Calculated properties

Formula & Space group & Case & Functional & Result \\
\hline
rhombohedral In$_{4}$Ga$_{3}$P$_{3}$As$_{4}$ & R3m & +1.5% uniaxial deformation along [0001] & PET-OMat-S (machine-learned potential) & lowest Γ-point phonon frequency excluding acoustic modes (imaginary reported as negative) 29.07 cm^-1 \\
monoclinic Ga$_{2}$Al$_{2}$NSb$_{3}$ & Cm & - & PBEsol & lowest Γ-point phonon frequency excluding acoustic modes (imaginary reported as negative) 41.78 cm^-1 \\
orthorhombic Sc$_{2}$ZrN$_{3}$ & Immm & - & PBEsol & lowest Γ-point phonon frequency excluding acoustic modes (imaginary reported as negative) 217.8 cm^-1; total EPC strength λ 0.330; electronic mean free path at T = 300 K 13.54 nm \\
tetragonal LiZnSbO$_{4}$ & I$\bar{4}$ & - & SevenNet-l3i5+D3(BJ) (machine-learned potential) & lowest Γ-point phonon frequency excluding acoustic modes (imaginary reported as negative) 134.3 cm^-1 \\